Calculated properties

At the r2SCAN+U level, InCu2K3F9 [C2/m] shows a calculated band gap of 0.00 eV.
At the r2SCAN level, Ni2Nb9S6 [P-62m] shows a calculated band gap of 0.00 eV.